Calculated properties

Task: estimate the PBEsol result for hexagonal Ti₃ZnN (P6₃/mmc).
Answer: volume 13.3 Å^3/atom

Task: estimate the CAM-B3LYP+SOC result for hexagonal KBrF₂ (P6₃/mmc).
Answer: calculated bandgap energy 7.32 eV

Task: estimate the HSE06 result for tetragonal ScPt₂Ag (P4/mmm).
Answer: heat of formation -0.87 eV per atom

Task: estimate the HSE06 result for trigonal SrCaCu₂As₂ (P3̄m1) (remark: doubtful).
Answer: calculated bandgap energy 0.62 eV

Task: estimate the PBEsol result for tetragonal GaAl₆P₇ (I4̄m2).
Answer: static dielectric constant ε0 10.8

Q: What does SevenNet-0 (machine-learned potential) give for Ag2PbSnS2Se2 (C2)?
A: The bulk elastic modulus is 20 GPa.

Q: What does HSE06 give for tetragonal RbCrSe₂ (I4̄m2)?
A: The magnetic moment per atom is 0.75 μB/atom.

Q: What does LDA (VWN) give for Mo2SiGe (Cmmm)?
A: The DOS within ~0.2 eV of EF is 0.861 states/eV per atom and the ⟨vF⟩ is 5.064 10⁵ m/s.

Q: What does PET-OMAD-S (machine-learned potential) give for trigonal InGaP₂ (P3m1) (ε_[11̄00] = -2.25%, uniaxial)?
A: The strain energy Es is 3.327 meV/atom and the tension-positive uniaxial stress is -2.070 GPa.

Task: estimate the HSE06+BSE result for BaSr2O3 (P-3m1).
Answer: refractive index at λ = 589 nm from the Bethe–Salpeter equation 2.046

Q: What does rev-vdW-DF2 give for monoclinic Hf₂PTe₂ (C2/m)?
A: The DOS within ~0.4 eV of EF is 0.330 states/eV per atom.

Task: estimate the TASK result for monoclinic KRbSrZn₂Se₄ (Cm).
Answer: average electron effective mass 0.55 mₑ